Simulation summary

formula; space group; method; remark; longitudinal speed of sound in a polycrystal [km/s]; transverse speed of sound in a polycrystal [km/s]; elastic Debye temperature [K]
MgCd₃SeTeS₂; Amm2, #38; DFT-PBEsol; -; 3.870; 1.783; 198.5
Mg₄CoPt₃Sb₄; P4̄3m, #215; DFT-HSE06; -; 4.370; 2.283; 280.3
Ba₂IrZnO₆; Fm3̄m, #225; MACE-MPA-0 (machine-learned potential); not the ground state; 4.780; 2.390; 331.9
Ga₂Al₂B₂Sb₃P₃; C2, #5; MACE-MPA-0 (machine-learned potential); -; 5.276; 2.718; 327.4
MnFe₂Hf₃Sb₆; P3̄1m, #162; DFT-PBEsol; -; 4.674; 2.603; 317.1
Ti2Au2In3Ga; Fmmm; DFT-PBEsol; -; 4.148; 2.133; 271.4
TaPdRhAl; I4/mmm; DFT-PBEsol; -; 5.517; 2.990; 407.5
Ta₂WIr; Fm3̄m, #225; SevenNet-l3i5 (machine-learned potential); -; 4.198; 1.505; 199.6
YCuTeS; Cm, #8; DFT-r2SCAN; -; 4.426; 2.390; 275.2
Ta₂V₂Si₄Sb₃P; I4mm, #107; DFT-PBEsol; -; 5.961; 3.584; 465.9
Mo3As2P; R32; DFT-r2SCAN; -; 6.675; 3.849; 509.4
In2GaP3; Cmc21; DFT-PBEsol; -; 5.103; 2.816; 326.1
HfRu₂Ge; Fm3̄m, #225; DFT-r2SCAN; -; 5.553; 3.009; 405.6
Ca2Pd2Ru2SiGe3; C2; DFT-PBEsol; -; 5.352; 3.008; 383.9
Sc6Al2O; Fm-3m; MACE-MPA-0 (machine-learned potential); -; 6.357; 3.716; 457.5
InGa4P4Sb; Cm; PET-OMAD-S (machine-learned potential); -; 4.988; 2.784; 326.5